DFT results

| formula | space group | system | functional | remark | result |
|---|---|---|---|---|---|
| 3R-calcium digermanide | - | - | DFT-r2SCAN | doubtful | bare in-plane plasma frequency ω$_{p}$,ab 1.610 eV |
| AlCoCu$_{2}$ | P4mm | - | DFT-PBEsol | - | bare in-plane plasma frequency ω$_{p}$,ab 4.703 eV; free-carrier plasma energy in the c direction 3.667 eV; ρ × λ (directional average) 11.63 10⁻¹⁶ Ω m²; basal-plane ρλ 10.33 10⁻¹⁶ Ω m²; bulk resistivity × MFP, c direction 15.53 10⁻¹⁶ Ω m²; Poisson's ratio (Voigt–Reuss–Hill average) 0.359 |
| TiRuAl | I4mm | - | DFT-PBEsol | - | bare in-plane plasma frequency ω$_{p}$,ab 3.042 eV; free-carrier plasma energy in the c direction 2.917 eV; ρ × λ (directional average) 13.79 10⁻¹⁶ Ω m²; basal-plane ρλ 13.59 10⁻¹⁶ Ω m²; bulk resistivity × MFP, c direction 14.19 10⁻¹⁶ Ω m²; Poisson's ratio (Voigt–Reuss–Hill average) 0.302 |
| fcc Ca | Fm-3m | +2% biaxial strain in the (111) plane, other dimensions held | AM05 | doubtful | bare in-plane plasma frequency ω$_{p}$,ab 4.168 eV |